DFT results

Formula  System  Method  Remark  Result
distorted form of the adsorbate-free c-TaN(100) surface  surface Ta atom (bonded to 5 N, and to Cl of the adsorbate; 0.7 Å below the adsorbate-free surface's top heavy atom; one of 2 alike) beside intact adsorbed ZrCl4, surface concentration Γ = 0.65 nm⁻²  r2SCAN ΔSCF on r2SCAN+rVV10 geometries  its lab check passed, but had no case like this; the thin slab distorts; the surface is metastable, as it has a lower form; the slab is probably too thin, so it may be 0.4 eV off  ΔEB(Ta 4f7/2) relative to the substrate line 0.07 eV; initial-state contribution to the substrate-referenced tantalum 4f7/2 binding-energy shift -0.05 eV; screening component of the substrate-referenced tantalum 4f7/2 binding-energy shift 0.12 eV
hydroxylated wurtzite ZnO(0001) surface with 5.6 OH per nm² in bridge sites  Ta atom (in Cl4Ta; bonded to 4 Cl, and to 2 O of the surface) of reacted TaCl5 (split into Cl4Ta (on O and Zn) and Cl (on Zn)), surface concentration Γ = 0.92 nm⁻²  PBEsol ΔSCF on r2SCAN+rVV10 geometries  not checked against measurements; the slab has an unscreened polarization field; other products may be lower; less sure, as electrons probably drifted into a level that the hole pulls down; less sure for a transition metal in a compound  Ta 4f7/2 CLS relative to Ta coordinated to 5 Cl in an isolated TaCl5 molecule -4.24 eV